Simulation summary

At the r2SCAN+rVV10 level, wurtzite AlN with Gd on 16.7% of the cation sites ((0001) film at +3% biaxial strain, one quasi-random Al40Gd8N48 cell, single domain) (remark: not checked against measurements) shows a piezoelectric constant e33 of 2.15 C/m², a piezoelectric constant e31 of -0.53 C/m², a piezoelectric constant e15 of -0.19 C/m² and a piezoelectric constant e31,f of a clamped film of -1.43 C/m².